DFT results

* a free-standing (101) film of 8 cation layers cut from polar orthorhombic (Pca21) HfO2, polar axis c, 1×2 cell, with 1 × (OH⁻ added on the positive face and H⁺ added on the negative face) per 73 Å² cell: one-shot HSE06 on r²SCAN+rVV10 orbitals and geometries (remark: not checked against measurements; includes the effect of the field from its faces' net charge) surface excess energy per unit area relative to the parent crystal and gaseous H2O at 0 K, averaged over both sides 1.538 J/m², relative energy (references: bulk monoclinic P21/c and free H2O, 0 K) 508.5 meV per cation, ΔE per surface charge pair added by H2O uptake, vs. the bare slab (negative if favorable) -3.574 eV
* a free-standing (001) film of 6 cation layers cut from polar orthorhombic (Pca21) Hf0.5Zr0.5O2, polar axis c, Hf and Zr in alternate planes, at +1.5% biaxial strain, bare, faces named by its polarization as cut: r²SCAN+rVV10 (remark: not checked against measurements; the film left that phase as it relaxed, and what it became depends on the search) (E_slab − N·E_bulk)/(2A), with E_bulk at the same strain as the slab 1.877 J/m², energy relative to the unstrained bulk monoclinic (P21/c) phase 593.0 meV per cation, vacuum level of the positively polarized surface relative to the negatively polarized surface 0.00 eV
* free-standing (001) slab of tetragonal (P42/nmc) ZrO2 with 6 cation layers, indexed in a 3.6 × 3.6 × 5.2 Å basis, double-sided H2O adsorption, 1 per side per 26 Å² cell: one-shot HSE06 on r²SCAN+rVV10 orbitals and geometries (remark: not checked against measurements; the film left that phase as it relaxed, and what it became depends on the search) surface excess energy per unit area relative to the parent crystal and gaseous H2O at 0 K, averaged over both sides 0.241 J/m², relative energy (references: bulk monoclinic P21/c and free H2O, 0 K) 161.4 meV per cation